Formula; Symmetry; Case; Functional; Remark; E_surf [J m⁻²]
Cs8NaAu6; R-3; (3-1-21) surface; r²SCAN; perhaps lowered by a distortion; 0.14